Calculated properties

Within PBEsol on HSE06 geometries, the oxygen–fluorine complex (O_{N}–Fᵢ) in hexagonal gallium nitride (charge +1, spin 1/2, about C1 symmetry, nucleus: Ga with 4 N at 1.95 to 1.96 Å, 2.7 Å from the atom with the most spin) (remark: this charge is never the stable one; the isotropic part lacks core polarization) is found to have an isotropic ⁶⁹Ga hyperfine coupling a of -12.9 MHz and an axial ⁶⁹Ga hyperfine coupling b (A∥ = a + 2b) of 0.83 MHz.